Computed values

When CaLu3Se4 (Cmmm) is calculated with LDA+SOC, the density of states within about 0.2 eV of the Fermi level is 0.420 states/eV per atom.
We ran HSE06+D3 on In2TeSe (P-6m2) and found that its volume is 33 Å³/atom.
We ran PBEsol on SnSi7C2Ge6 (R3m) and found that its theoretical band gap is 0.0 eV.
We ran PBEsol on Na2TiF6 (P-31m) (remark: without LO-TO splitting) and found that its top optical phonon is 593 cm-1.
We ran LDA on CoTi2O4 (Fd-3m) and found that its net moment is 0.2 μB/atom.
When CrRhNi2 (F222) (+2.4% biaxial strain in the (001) plane) is calculated with PBEsol (remark: doubtful: it relaxed to a cell whose proportions differ from the given one's by over 8%), the density of states within about 0.4 eV of the Fermi level is 1.298 states/eV per atom, the largest spin moment on one atom is 1.466 μB and the mean in-plane stress, positive in tension is 7.297 GPa.
We ran r2SCAN+D3(BJ) on C12H10Cl2ZnN2O4 (P-1) (-3% uniaxial strain along [100]) (remark: doubtful: the cell isn't fully relaxed) and found that its theoretical band gap is 2.4 eV.
We ran r2SCAN on PdAuCu3 (C2/c) and found that its lattice constant a is 4.480 Å, its lattice constant b is 13.73 Å, its lattice constant c is 4.483 Å, its density is 12.23 g/cm³, its mean distance to the nearest neighbour is 2.606 Å and its β of the conventional cell is 103.4 °.